DFT results

[r²SCAN+rVV10] film of ZrTe2 (0001) on hexagonal GaN (10-10) (remark: this method failed a lab check: work of separation): work of separation = 0.450 J/m²
[r²SCAN+rVV10] PbF2 (111) with a Cu (001) overlayer (remark: this method failed a lab check: a work of adhesion's change between two substrates): work of separation = 0.700 J/m², work of adhesion (at most twice the metal's surface energy) = 0.696 J/m², contact angle = 131 degrees
[r²SCAN+rVV10] film of Nb21S8 (100) on ZrN (100): work of separation = 2.91 J/m², shortest distance across = 2.23 Å, contact potential = 1.80 eV
[r²SCAN+rVV10] P63/mmc MnTe(10-12) on Pmc21 AlGaN2(010) [wurtzite (10-10)]: work of separation = 1.25 J/m², shortest distance across = 1.99 Å, interface dipole = 0.124 eV
[r²SCAN+rVV10] film of Hf2Ge (101) on NiSi (001): work of separation = 3.77 J/m², shortest distance across = 2.34 Å, contact potential = -1.06 eV
[r²SCAN+rVV10] film of Pd (111) on AlN (11-20) (remark: this method failed a lab check: work of separation): work of separation = 2.66 J/m²
[r²SCAN+rVV10] film of Au (110) on ZrOS (110) (remark: this method failed a lab check: work of separation): work of separation = 1.09 J/m²
[r²SCAN+rVV10] film of TaGe2 (0001) on PdSi (101): work of separation = 2.62 J/m², shortest distance across = 2.43 Å, contact potential = -0.356 eV